DFT results

[r2SCAN meta-GGA] hexagonal La2O3 (space group P-3m1), C on O's site, charge -2, on the O site with 6 La at 2.73 Å: average net Bader charge of 6 lanthanum atoms at a distance of 2.7 Å from the defect centre = 1.98 e, average net Bader charge of 6 oxygen atoms at a distance of 3.2 Å from the defect centre = -1.36 e, average net Bader charge of 3 oxygen atoms at a distance of 4.0 Å from the defect centre = -1.44 e
[r2SCAN meta-GGA] La_i in a-SiOCN:H (11% H), charge state +2, ground-state site in each structural model, averaged over models (remark: the glass is a bond-switching model; charge or spin leaves the guest in some cells): Bader charge of La = 1.92 e, spin moment of the whole cell (N↑ − N↓) = 1 μB